Computed values

Task: estimate the HSE06 hybrid DFT result for FePt4Zn in P4/mmm (-1.5% biaxial strain in the (001) plane).
Answer: net spin moment 0.65 μB/atom

Q: What does r2SCAN meta-GGA give for Mg₂Sc₃MnS₈ in R3̄m, no. 166?
A: The net spin moment is 0.29 μB/atom.

Q: What does HISS give for K2NiF4-type La₂NiO₄?
A: The net spin moment is 0.00 μB/atom.

Q: What does SCAN+rVV10 give for Fe₃Ge in Pm3̄m, no. 221 (uniaxially strained by +2% along [001], zero transverse strain)?
A: The net spin moment is 1.95 μB/atom.
In experiments on unstrained Fe3Ge (cubic L1_2 (ε1), Pm-3m), the saturation moment per atom is 1.65 μB (0 K).

Q: What does HSEsol give for Ag2FeSnS4 in Fmm2 (+2% biaxial strain in the (001) plane)?
A: The net spin moment is 0.00 μB/atom.

Task: estimate the DFT-LDA result for Hf2VS6 in R-3.
Answer: net spin moment 0.11 μB/atom

Task: estimate the HSE12s result for MnPdP in P6̄2m, no. 189 (remark: not the ground state).
Answer: net spin moment 1.37 μB/atom

Task: estimate the DFT (PBEsol) result for NbMoRuIr in F4̄3m, no. 216.
Answer: net spin moment 0.07 μB/atom

Task: estimate the HSE06 hybrid DFT result for Fe₄InGaN₂ in P6̄m2, no. 187.
Answer: net spin moment 1.87 μB/atom

Q: What does HSE06 hybrid DFT give for VTi2Si2C5 in P3m1?
A: The net spin moment is 0.09 μB/atom.

Task: estimate the r2SCAN meta-GGA result for WTiV₂O₈ in Cm, no. 8.
Answer: net spin moment 0.33 μB/atom

Task: estimate the r2SCAN meta-GGA result for IrF4 in Fdd2 (at 5 GPa).
Answer: net spin moment 0.20 μB/atom

Task: estimate the MS-B86bl result for IrPt4Ag3 in P3m1 (remark: doubtful).
Answer: net spin moment 0.03 μB/atom

Task: estimate the BEEF-vdW result for Mn₅Fe₆Si in Immm, no. 71.
Answer: net spin moment 1.43 μB/atom

Task: estimate the TM result for Sr₂MnWO₆ in P2₁/c, no. 14 (remark: not the ground state).
Answer: net spin moment 0.50 μB/atom

Task: estimate the WC result for CoAg₃Au₃In₅ in P3m1, no. 156.
Answer: net spin moment 0.14 μB/atom